LAK on r2SCAN geometries predicts that an O atom (neighbours Ga at 1.94 Å (which has 4 O), Zn at 1.98 Å (4 O), Ga at 1.99 Å (6 O); 2.19 Å from the defect) at an O vacancy (charge 0; the missing O was bonded to 3 Ga; nearest metals Ga at 1.6 Å, Ga at 2.5 Å, Zn at 2.6 Å, Ga at 2.6 Å and Ga at 3.3 Å) in amorphous In-Ga-Zn oxide (In:Ga:Zn = 1:3:2) (remark: such values missed their lab check; a learned potential made the glass) has a quadrupole coupling C_Q of ¹⁷O of -3.68 MHz and a field-gradient asymmetry η of 0.38.
DFT (PBEsol) predicts that h-BN-like Al₀.₆₇Sc₀.₃₃N with 16.7% Y substitution on the cation sublattice, layers constrained to be planar (clamped to the wurtzite phase's (0001) plane at 0% biaxial strain, one quasi-random Al24Sc16Y8N48 cell) (remark: not checked against measurements) has an energy relative to the wurtzite film of 132.2 meV per formula unit.
r2SCAN+rVV10 gives a Si atom (in C3H9Si; bonded to 3 C, and to O of the surface) of reacted SiHMe3 (split into C3H10OSi (with OH from the slab, with no bond to the surface) and H (on Si)) on dimerized (100) face of Si₀.₅Ge₀.₅, each dimer carrying OH on its silicon atom and H on its germanium atom, with the OH groups zigzagging from side to side along the row (coverage 0.82 per nm²) (remark: one random arrangement of the alloy; other products may be lower) a shortest bond length Si-C of 1.87 Å, a longest bond length Si-C of 1.89 Å, a bond length Si-O (to the surface) of 1.65 Å and a height above the adsorbate-free surface's top heavy atom of 1.6 Å.
r2SCAN+rVV10 + harmonic transition-state theory on rescaled rev-vdW-DF2 geometries and vibrations predicts that inward diffusion of H at the Al/Ru-terminated RuAl(110) surface (1.3 H atoms/nm², from its most stable site on the surface to that up to 2.15 Å deep, no tunneling) (remark: not checked against measurements; the slab may have a lower magnetic state) has a log10 of the rate constant in s⁻¹ (200 °C) of 0.8, a log10 of the rate constant in s⁻¹ (300 °C) of 2.9 and a log10 of the rate constant in s⁻¹ (400 °C) of 4.5.